When the reaction C5HF6O2* + H2 → Hhfac + H* at a full inhibitor layer of hexafluoroacetylacetone (enol) (bound by Hhfac → C5HO2F6* + ½ H2; 2.5 per nm²) on bare (0001) face of ruthenium (1.57 nm² supercell) is calculated with r2SCAN+rVV10, the q_Bader of the reacting F atom at the transition state is -0.68 e.

We ran r2SCAN+rVV10 on the ligand transfer F* + SiHCl(CH3)2 → Cl* + SiHF(CH3)2, which hands Cl to a top Si atom (originally bonded to 3 O and 1 F) on α-cristobalite SiO2(101) with 4.9 F per nm² (1.63 nm² cell) and found that its q_Bader(F, reacting atom) at the TS is -0.91 e and its q_Bader(Cl, reacting atom) at the TS is -0.73 e.

When the ligand transfer F* + AlCl(CH3)2 → Cl* + AlF(CH3)2, which hands Cl to a top Al atom (originally bonded to 5 F) on amorphous AlF3 (1.39 nm² cell) is calculated with r2SCAN+rVV10 (remark: one site of one small amorphous model), the q_Bader(F, reacting atom) at the TS is -0.92 e and the q_Bader(Cl, reacting atom) at the TS is -0.82 e.

When the etch step *Ti + *OH + HF(g) + H2O(g) → *Ti-F + H2O(g) + H2O(g) (HF turning OH into H2O, with H2O as the proton's relay) on hydroxylated anatase TiO2(001), with 4.7 terminal OH per nm² (1.28 nm² cell) is calculated with r2SCAN+rVV10, the q_Bader(F, reacting atom) at the TS is -0.77 e.

We ran r2SCAN+rVV10 on the etch step *NbOF + *F → NbOF2(g) (the Nb is an adatom, and takes F from the terrace) on (110) surface of niobium carrying 7.3 F per nm² on the terrace (1.23 nm² surface cell) and found that its q_Bader(F, reacting atom) at the TS is -0.78 e.